First-principles data

Crystal, Symmetry, System, Functional, Remark, EA [eV]
SnInBa2(001) surface, No. 11, "outermost layer Ba, subsurface In, from the bulk band edges", HSE06, -, 1.6
Ag2CaBaAs2(10-11) surface, No. 164, "outermost layer a half layer of Ca, subsurface Ag, from the bulk band edges", r2SCAN+rVV10, -, 2.2
BiSr3N(110) surface, No. 221, "outermost layer a half layer of Sr, subsurface SrBiN, from the bulk band edges", HSE06, "The ionisation energy lies outside the usual range, so it may be wrong", 0.8
Ti2Gd2O7 pyrochlore(110) surface, -, "outermost layer a half layer of GdTi, subsurface 2 O, from the bulk band edges", r2SCAN, -, 3.0
CoGa2S4, I-4, "(001) surface, ending in half a plane of Ga over 2 S, from the bulk band edges", HSE06, -, 3.8
GaInZnO4(001) surface, No. 63, "outermost layer a half layer of InO2, subsurface ZnGaO2, from the bulk band edges", HSE06, -, 4.1
Be2Ge2AsP3(11-1) surface, No. 5, "outermost layer As, subsurface BeGe, from the bulk band edges", r2SCAN, -, 4.3
HfBaTe3(101) surface, No. 62, "outermost layer a half layer of Te, subsurface Ba, from the bulk band edges", HSE06, -, 4.3